Computed values

Crystal & Symmetry & System & Functional & Remark & Result \\
\hline
tetragonal Sc₂SnS₄ & P4/mmm & nitrogen atom occupying a sulfur lattice site (next to 4 Sc and 2 Sn), doped with 6.25% nitrogen & r²SCAN & - & DOS near EF (about ±0.4 eV) 0.263 states/eV per atom \\
Hf5NbN6 & P-6m2 & - & SOGGA & - & DOS near EF (about ±0.4 eV) 0.265 states/eV per atom \\
cubic Ti₆InBi & Pm3̄ & neutral vacancy on the bismuth sublattice, supercell of 32 atoms & r²SCAN & - & DOS near EF (about ±0.4 eV) 1.482 states/eV per atom \\
2H-NbS₂ & P6₃/mmc & lithium atom occupying a niobium lattice site, on 1 of 8 sublattice sites & r2SCAN-L & - & DOS near EF (about ±0.4 eV) 0.605 states/eV per atom \\
Nb2FeB2 & P4/mbm & - & HSE & - & DOS near EF (about ±0.4 eV) 0.239 states/eV per atom; spin polarization near the Fermi level -8.55 %; maximum spin magnetic moment on a single atom 2.874 μ_B \\
cubic Y₂Ir₆B & Fm3̄m & - & HSE & - & DOS near EF (about ±0.4 eV) 0.344 states/eV per atom; isotropic shear modulus μ (Hill approximation) 138.4 GPa; Hill Young's modulus EH 349.9 GPa; C11 410.9 GPa; C12 166.1 GPa; C44 150.1 GPa \\
SnGe11Si4 & P1 & neutral Si vacancy (site 2 of 4), 32-atom cell & HSE & - & DOS near EF (about ±0.4 eV) 0.145 states/eV per atom \\
tetragonal Nb₃In & P4/mmm & tin atom occupying an indium lattice site, on 1 of 8 sublattice sites & SOGGA11 & - & DOS near EF (about ±0.4 eV) 0.654 states/eV per atom \\
monoclinic Ca₃Ga₄Al₂ & C2/m & neutral vacancy on the gallium sublattice (4-fold site), supercell of 27 atoms & HSE & - & DOS near EF (about ±0.4 eV) 0.301 states/eV per atom \\
cubic ZnRu₇Si₈ & Fd3̄m & distant pair & DFT-LDA & - & DOS near EF (about ±0.4 eV) 0.259 states/eV per atom \\
HfMoPt4Si6 & Pm & Ga substituting for Si (next to 2 Hf, 2 Mo and 2 Pt), 1 in 12 & rev-vdW-DF2 & - & DOS near EF (about ±0.4 eV) 0.320 states/eV per atom \\
tetragonal WRh₃Al₂ & P4/mmm & - & r²SCAN & - & DOS near EF (about ±0.4 eV) 0.357 states/eV per atom; isotropic shear modulus μ (Hill approximation) 141.6 GPa; Hill Young's modulus EH 356.9 GPa; C11 460.2 GPa; C12 123.4 GPa; C13 171.5 GPa \\
hexagonal WMo₂CrN₄ & P6̄m2 & - & r2SCAN+rVV10 & - & DOS near EF (about ±0.4 eV) 0.513 states/eV per atom \\
monoclinic RhPt₈Pd₂ & C2/m & - & r²SCAN & - & DOS near EF (about ±0.4 eV) 1.507 states/eV per atom \\
monoclinic TiPt₇ & C2/m & - & GGA-PBEsol & - & DOS near EF (about ±0.4 eV) 0.825 states/eV per atom \\
triclinic SnAsTe₃ & P1̄ & bismuth atom occupying a tellurium lattice site (4-fold site), on 1 of 18 sublattice sites & SOGGA & doubtful: the cells may differ in a second way, such as a distortion that only some of them made, so their differences needn't come from the stated change & DOS near EF (about ±0.4 eV) 0.323 states/eV per atom \\